First-principles data

r²SCAN+rVV10 with HSE06 band edges predicts that the YAlO$_{3}$(110)/MgTiO$_{3}$(0001) heterojunction, fit 3 has a valence band lineup (YAlO$_{3}$ measured from MgTiO$_{3}$) of -0.348 eV and a conduction band lineup (YAlO$_{3}$ measured from MgTiO$_{3}$) of 1.74 eV.

r²SCAN+rVV10 with HSE06 band edges gives the NaCl(110)/LaFeO$_{3}$(001) heterojunction, fit 2 a valence band lineup (NaCl measured from LaFeO$_{3}$) of -1.15 eV and a conduction band lineup (NaCl measured from LaFeO$_{3}$) of 1.88 eV.